Calculated properties

Calculations on ordered Cd0.5Zn0.5Se0.5S0.5 (P-4m2, No. 115) (4/4 superlattice) with PBEsol yield a hole effective mass m_h* harmonically averaged over directions of 0.295 m₀.

Calculations on PdCuNi2Co2 (P3m1, No. 156) (1/1 superlattice) with PET-OMat-S (machine-learned potential) yield a bulk modulus B_0 of 176 GPa.

With rev-vdW-DF2, we obtain for a sheet of VTe2 a cell length a of 3.574 Å, an avg. NN distance r_NN of 2.707 Å and a separation of the outermost nuclei along the surface normal of 3.505 Å.

With PBEsol, we obtain for Al4SbAsBi2 (P-4m2) (1 + 1 superlattice) an elastic modulus C33 of 76.06 GPa, an elastic modulus C44 of 34.18 GPa, a Poisson's ratio from the Hill-averaged bulk and shear moduli of 0.276, a longitudinal acoustic velocity (polycrystalline average) of 4.117 km s⁻¹, a polycrystalline shear wave velocity of 2.291 km s⁻¹ and a Debye temperature Θ_D from the average sound velocity of 247.8 K.